Crystal & System & Theory & Remark & Result \\
\hline
Ti(CH3CH(CH3)O)3(CH3C(CH3)O) adsorbed on Si-terminated C54-TiSi2(111) & - & rev-vdW-DF2 & - & longest C–O bond in the adsorbed species 1.47 Å \\
adlayer of HfCp on Si-terminated HfSi(210) (axes b < c < a) & periodic surface cell of 1.07 square nanometres & optB88-vdW//rev-vdW-DF2 & not checked against measurements; a forced packing, past saturation & E$_f$ per adsorbate at 5.6 nm⁻² (average, referenced to Hf(s), CH$_4$(g) and H$_2$(g)) 5.29 eV \\
Cl-covered Pt(110) at a coverage of 6.9 Cl atoms/nm², starting from the clean surface & in-plane supercell area: 0.87 nm2 & rev-vdW-DF2//r²SCAN+rVV10 & its electronic state is in doubt; r2SCAN+rVV10 missed its lab check on level shifts; r2SCAN+rVV10's magnetism here may be an artefact & work function 6.29 eV; ΔWF vs. unmodified surface 0.72 eV \\
missing oxygen atom in amorphous In-Ga-Zn oxide with In, Ga and Zn in the atomic ratio 10:1:1 & independent structural model 6 with 177 atoms & DD-PBE0 + transition-state theory with r²SCAN prefactors & a learned potential made the glass; not checked against measurements; corrected for the glass's own relaxation & activation energy E$_a$ for diffusion of the defect with charge +2 between 100 and 400 °C 1.05 eV; log₁₀(D₀ / cm² s⁻¹) for charge state +2, 100–400 °C -0.6 \\